{"formula": "gaseous CoCl2(SMe2)⁻", "case": "triplet, anion of: dichloro(dimethyl sulfide)cobalt", "xc": "ωB97X-D3(BJ)", "r(Co-Cl) (center to ligand) [Å]": 2.264, "Co–S separation [Å]": 2.312, "∠Cl–Co–Cl [deg]": 154, "Cl–Co–S interatomic angle [deg]": 103}
{"formula": "gaseous CoCl2(NHMe2)⁺", "case": "quintet, cation of: dichloro(dimethylamine)cobalt", "xc": "ωB97X-D3(BJ)", "r(Co-Cl) (center to ligand) [Å]": 2.050, "Co–N separation [Å]": 2.016, "∠Cl–Co–Cl [deg]": 133, "Cl–Co–N interatomic angle [deg]": 112}
{"formula": "gaseous CoCl2(OMe2)⁺", "case": "quintet, cation of: dichloro(dimethyl ether)cobalt", "xc": "ωB97X-D3(BJ)", "r(Co-Cl) (center to ligand) [Å]": 2.044, "Co–O separation [Å]": 1.908, "∠Cl–Co–Cl [deg]": 124, "Cl–Co–O interatomic angle [deg]": 118}
{"formula": "transition state of the gas-phase abstraction Co(tmeda)Cl2 + SiH3 → Co(tmeda)Cl + SiH3Cl", "case": "triplet path; tmeda: tetramethylethylenediamine", "xc": "ωB97X-D3(BJ)", "breaking cobalt–chlorine bond distance [Å]": 2.35, "Mayer bond order (MBO) of the Co–Cl bond being broken": 0.45, "r_Si–Cl (forming bond) [Å]": 2.25, "forming-bond Si-Cl Mayer BO": 0.70}
{"formula": "gaseous CoCl2(py)⁺", "case": "quintet, cation of: dichloro(pyridine)cobalt", "xc": "ωB97X-D3(BJ)", "r(Co-Cl) (center to ligand) [Å]": 2.050, "Co–N separation [Å]": 1.967, "∠Cl–Co–Cl [deg]": 124, "Cl–Co–N interatomic angle [deg]": 118}
{"formula": "gas-phase protolysis CoCp2 + HCl → CoCpCl + CpH", "xc": "ωB97X-D3(BJ)", "length of the newly formed Co–Cl bond in the first product [Å]": 2.13, "Mayer bond order of the new Co-Cl bond in the first product": 1.04, "Hirshfeld stockholder charge on the first product's cobalt atom [e]": 0.32, "new H–C bond length in the second product [Å]": 1.11, "Mayer bond order of the new H-C bond in the second product": 0.92}
{"formula": "reactant complex of the gas-phase protolysis Co(tmeda)Cl2 + HCOOH → Co(tmeda)(HCOO)Cl + HCl", "case": "quartet; tmeda: tetramethylethylenediamine", "xc": "ωB97X-D3(BJ)", "Co–Cl distance (bond broken in the reaction) [Å]": 2.29, "MBO of the Co–Cl bond that breaks in the reaction": 0.68, "H–O distance (bond broken in the reaction) [Å]": 1.00, "MBO of the H–O bond that breaks in the reaction": 0.87, "Co-O internuclear distance for the bond formed in going from reactants to products [Å]": 2.39, "Mayer bond order of the Co–O bond formed in the reaction": 0.16}
{"formula": "product complex of the gas-phase ligand exchange Co(tmeda)Cl2 + AlH3 → CoH(tmeda)Cl + AlH2Cl", "case": "quartet; tmeda: tetramethylethylenediamine", "xc": "ωB97X-D3(BJ)", "Co–Cl distance (bond broken in the reaction) [Å]": 3.93, "MBO of the Co–Cl bond that breaks in the reaction": 0.00, "Al–H distance (bond broken in the reaction) [Å]": 1.70, "MBO of the Al–H bond that breaks in the reaction": 0.55, "Co-H internuclear distance for the bond formed in going from reactants to products [Å]": 1.75, "Mayer bond order of the Co–H bond formed in the reaction": 0.41}